Simulation summary

AuCuSn2 in Imm2, (010) surface, 10.7 Å film by DFT (PBE) -> electronic density of states near the Fermi level (within about 0.2 eV) 0.477 states/eV per atom
PdAu(10-10) surface in R-3m, 6.5 Å thick layer by DFT (PBEsol) -> electronic density of states near the Fermi level (within about 0.2 eV) 0.964 states/eV per atom